Simulation summary

- ScAl3 (111) [Pm-3m] on a La2O3 (0001) [P-3m1] substrate: r2SCAN+rVV10 d_min (film–substrate) 1.92 Å, interface dipole 2.20 eV
- P63/mmc Nb4AlC3(0001) on Pnma Zr3N4(100): r2SCAN+rVV10 d_min (film–substrate) 2.17 Å, interface dipole 0.995 eV
- Pt6Si5 (001) [P21/m] on a GeSe (100) [Pnma] substrate: r2SCAN+rVV10 d_min (film–substrate) 2.47 Å, interface dipole 0.981 eV
- Fe4N (100) [Pm-3m] on a ZnSiAs2 (100) [I-42d] substrate, fit 2: r2SCAN+rVV10 d_min (film–substrate) 2.31 Å, interface dipole -0.822 eV
- PdAs2 (100) [Pa-3] on a Zn2SnO4 (001) [Imma] [spinel (100)] substrate: r2SCAN+rVV10 d_min (film–substrate) 1.86 Å, interface dipole 1.03 eV
- Au (100) [Fm-3m] on a SrTiO3 (100) [Pm-3m] substrate: r2SCAN+rVV10 d_min (film–substrate) 2.47 Å, interface dipole 0.731 eV
- Zr3Al3C5 (0001) [P63/mmc] on a LiI (100) [Fm-3m] substrate: r2SCAN+rVV10 d_min (film–substrate) 2.85 Å, interface dipole 0.147 eV
- Al (100) [Fm-3m] on a BaGeF6 (10-10) [R-3m] substrate, fit 4: r2SCAN+rVV10 d_min (film–substrate) 1.99 Å, interface dipole 0.454 eV
- Pm-3m CoAl(100) on R-3c GaF3(11-20), fit 2: r2SCAN+rVV10 d_min (film–substrate) 1.68 Å, interface dipole -3.40 eV
- V3Sn (110) [Pm-3n] on a Si3N4 (10-10) [P31c] substrate: r2SCAN+rVV10 d_min (film–substrate) 1.92 Å, interface dipole -0.0653 eV
- In (001) [I4/mmm] on a CuI (100) [F-43m] substrate, fit 4: r2SCAN+rVV10 d_min (film–substrate) 2.56 Å, interface dipole -0.977 eV
- Al (111) [Fm-3m] on a BN (0001) [P63/mmc] substrate: r2SCAN+rVV10 d_min (film–substrate) 3.68 Å, interface dipole 0.465 eV
- BaMoO3 (100) [Pm-3m] on a KMgF3 (100) [Pm-3m] substrate: r2SCAN+rVV10 d_min (film–substrate) 2.02 Å, interface dipole -0.356 eV
- Pm-3m VTc(110) on Fd-3m ZnGa2O4(110): r2SCAN+rVV10 d_min (film–substrate) 1.89 Å, interface dipole -0.396 eV
- Ag (100) [Fm-3m] on an Y3Al5O12 (110) [Ia-3d] substrate: r2SCAN+rVV10 d_min (film–substrate) 2.25 Å
- NiB (010) [Cmcm] on a ZnF2 (110) [P42/mnm] substrate: r2SCAN+rVV10 d_min (film–substrate) 2.07 Å, interface dipole -0.143 eV
- P-62m TaN(10-10) on F-43m BN(111)B, fit 3: r2SCAN+rVV10 d_min (film–substrate) 1.37 Å
- Y3Ge4 (001) [Cmcm] on a Sr2Si (001) [Pnma] substrate: r2SCAN+rVV10 d_min (film–substrate) 2.36 Å, interface dipole 1.99 eV
- Pt3Te4 (0001) [R-3m] on a C (111) [Fd-3m] substrate, fit 2: r2SCAN+rVV10 d_min (film–substrate) 2.32 Å
- TaRu (101) [P4/mmm] on an AlN (11-20) [P63mc] substrate: r2SCAN+rVV10 d_min (film–substrate) 2.01 Å, interface dipole 0.658 eV
- CuAu3 (110) [Pm-3m] on a ZnSe (110) [F-43m] substrate: r2SCAN+rVV10 d_min (film–substrate) 2.32 Å, interface dipole -0.171 eV
- Pt (111) [Fm-3m] on an Al2O3 (0001) [R-3c] substrate: r2SCAN+rVV10 d_min (film–substrate) 2.48 Å, interface dipole 1.56 eV
- YPt3 (100) [Pm-3m] on a BaZrO3 (100) [Pm-3m] substrate: r2SCAN+rVV10 d_min (film–substrate) 2.62 Å, interface dipole 0.931 eV
- Pm-3m SrHg(110) on Fm-3m SrF2(110): r2SCAN+rVV10 d_min (film–substrate) 2.58 Å, interface dipole 2.12 eV